Relaxed structures from a DFT study of Pd on C's site in C (Fd-3m)

They can include metastable forms, forms that only their symmetry keeps from distorting, and reference structures, such as a clean host or a free molecule. Many lattices were held, and may come from another functional. Learned potentials proposed many of the starting structures, and made any amorphous part.

A supercell with the defect (215 C and 1 Pd atoms, charge +2), relaxed in r2SCAN:
216
Lattice="0 0 10.6793 0 -10.6793 0 10.6793 0 0" pbc="T T T"
C 0.439 -10.228 0.436
C 4.005 -10.231 0.442
C 7.564 -10.232 0.445
C 5.786 -8.454 0.445
C 9.343 -8.453 0.443
C 2.222 -8.448 0.438
C 0.443 -6.674 0.445
C 4.006 -6.681 0.439
C 7.566 -6.676 0.443
C 2.225 -4.899 0.442
C 5.791 -4.901 0.437
C 9.344 -4.897 0.445
C 0.441 -3.116 0.442
C 4.008 -3.118 0.439
C 7.571 -3.117 0.439
C 2.222 -1.332 0.439
C 5.789 -1.335 0.442
C 9.338 -1.332 0.438
C 3.115 -9.33 1.32
C 6.675 -9.344 1.335
C 10.231 -9.341 1.331
C 1.332 -7.562 1.331
C 4.897 -7.567 1.331
C 8.454 -7.564 1.333
C 3.115 -5.799 1.321
C 6.678 -5.788 1.331
C 10.234 -5.785 1.334
C 1.333 -4.007 1.331
C 4.903 -4.013 1.319
C 8.457 -4.007 1.331
C 3.115 -2.225 1.324
C 6.689 -2.225 1.321
C 10.22 -2.226 1.32
C 1.326 -0.436 1.318
C 4.897 -0.443 1.331
C 8.452 -0.442 1.331
C 2.212 -10.199 2.189
C 5.785 -10.235 2.225
C 9.336 -10.228 2.219
C 4.005 -8.451 2.221
C 7.564 -8.454 2.223
C 0.439 -8.446 2.219
C 2.225 -6.678 2.221
C 5.791 -6.683 2.219
C 9.344 -6.674 2.223
C 0.445 -4.895 2.225
C 4.017 -4.929 2.191
C 7.573 -4.901 2.219
C 2.228 -3.113 2.208
C 5.819 -3.127 2.191
C 9.341 -3.115 2.221
C 0.41 -1.322 2.189
C 4.003 -1.338 2.208
C 7.568 -1.335 2.221
C 1.326 -9.328 3.106
C 4.897 -9.34 3.113
C 8.452 -9.34 3.112
C 3.115 -7.565 3.112
C 6.678 -7.567 3.112
C 10.23 -7.562 3.112
C 1.333 -5.789 3.113
C 4.903 -5.801 3.106
C 8.457 -5.788 3.112
C 3.124 -4.041 3.078
C 6.691 -4.013 3.106
C 10.23 -4.007 3.113
C 1.299 -2.216 3.077
C 4.931 -2.234 3.078
C 8.454 -2.225 3.112
C 3.106 -0.409 3.077
C 6.679 -0.443 3.113
C 10.218 -0.436 3.106
C 4.178 -3.288 3.831
C 2.046 -1.156 3.822
C 0.41 -10.199 3.993
C 4.002 -10.218 4.007
C 7.568 -10.231 4.004
C 5.789 -8.451 4.004
C 2.222 -8.448 4.002
C 9.338 -8.448 4.003
C 0.441 -6.678 4.004
C 4.008 -6.681 4.002
C 7.571 -6.681 4.003
C 2.228 -4.912 4.007
C 5.819 -4.929 3.993
C 9.341 -4.899 4.004
C 0.428 -3.112 4.007
C 7.571 -3.118 4.002
C 5.802 -1.338 4.007
C 9.338 -1.332 4.002
C 3.115 -9.334 4.895
C 6.689 -9.33 4.894
C 10.22 -9.33 4.895
C 1.332 -7.565 4.895
C 4.898 -7.564 4.895
C 8.454 -7.564 4.894
C 3.115 -5.795 4.895
C 6.689 -5.799 4.894
C 10.22 -5.799 4.894
C 1.299 -4.042 4.903
C 4.931 -4.041 4.885
C 8.454 -4.008 4.895
Pd 3.11 -2.219 4.9
C 6.685 -2.225 4.895
C 10.224 -2.225 4.895
C 1.298 -0.408 4.884
C 4.932 -0.409 4.903
C 8.455 -0.442 4.895
C 2.228 -10.218 5.781
C 5.821 -10.199 5.798
C 9.342 -10.231 5.785
C 0.441 -8.452 5.785
C 4.008 -8.448 5.787
C 7.572 -8.448 5.787
C 2.222 -6.681 5.787
C 5.789 -6.678 5.785
C 9.338 -6.681 5.787
C 0.41 -4.93 5.798
C 4.003 -4.912 5.782
C 7.568 -4.899 5.785
C 5.802 -3.113 5.782
C 9.338 -3.118 5.787
C 0.429 -1.338 5.781
C 7.571 -1.332 5.787
C 2.046 -3.297 5.963
C 4.188 -1.156 5.964
C 1.333 -9.341 6.677
C 4.903 -9.328 6.684
C 8.457 -9.341 6.677
C 3.115 -7.565 6.678
C 6.678 -7.562 6.678
C 10.231 -7.567 6.678
C 1.326 -5.802 6.683
C 4.897 -5.789 6.677
C 8.452 -5.788 6.678
C 3.106 -4.042 6.711
C 6.679 -4.007 6.677
C 10.218 -4.013 6.684
C 1.298 -2.236 6.712
C 4.932 -2.216 6.711
C 8.455 -2.225 6.678
C 3.126 -0.408 6.712
C 6.692 -0.436 6.683
C 10.23 -0.443 6.677
C 0.445 -10.235 7.564
C 4.017 -10.199 7.6
C 7.573 -10.228 7.571
C 2.225 -8.452 7.568
C 9.345 -8.455 7.566
C 5.791 -8.446 7.571
C 0.439 -6.683 7.571
C 4.005 -6.678 7.568
C 7.564 -6.674 7.566
C 2.212 -4.93 7.6
C 5.785 -4.895 7.564
C 9.336 -4.901 7.571
C 0.41 -3.127 7.6
C 4.002 -3.112 7.581
C 7.568 -3.116 7.568
C 2.228 -1.338 7.581
C 5.821 -1.322 7.6
C 9.342 -1.335 7.568
C 3.115 -9.33 8.469
C 6.678 -9.341 8.458
C 10.234 -9.344 8.455
C 1.332 -7.567 8.458
C 4.897 -7.562 8.458
C 8.454 -7.564 8.456
C 3.115 -5.799 8.469
C 6.675 -5.785 8.455
C 10.231 -5.788 8.458
C 1.326 -4.013 8.471
C 4.897 -4.007 8.459
C 8.452 -4.007 8.458
C 3.115 -2.225 8.465
C 6.689 -2.225 8.469
C 10.22 -2.225 8.469
C 1.333 -0.443 8.458
C 4.903 -0.436 8.471
C 8.457 -0.442 8.458
C 2.225 -10.23 9.347
C 9.345 -10.232 9.344
C 0.443 -8.455 9.344
C 7.566 -8.453 9.346
C 5.786 -6.674 9.344
C 9.343 -6.676 9.346
C 4.005 -4.899 9.347
C 7.564 -4.897 9.344
C 5.789 -3.115 9.348
C 0.441 -1.335 9.347
C 5.791 -10.228 9.353
C 4.006 -8.448 9.351
C 2.222 -6.681 9.351
C 0.439 -4.901 9.353
C 2.222 -3.118 9.351
C 9.338 -3.117 9.351
C 4.008 -1.332 9.351
C 7.571 -1.332 9.351
C 1.332 -9.341 10.232
C 4.897 -9.34 10.237
C 8.454 -9.343 10.234
C 3.116 -7.564 10.235
C 6.676 -7.564 10.234
C 10.233 -7.564 10.234
C 1.332 -5.788 10.237
C 4.897 -5.788 10.232
C 8.454 -5.786 10.234
C 3.115 -4.008 10.234
C 6.678 -4.007 10.232
C 10.23 -4.007 10.237
C 1.332 -2.225 10.234
C 4.898 -2.225 10.234
C 8.454 -2.226 10.235
C 3.115 -0.442 10.234
C 6.678 -0.442 10.237
C 10.231 -0.442 10.232
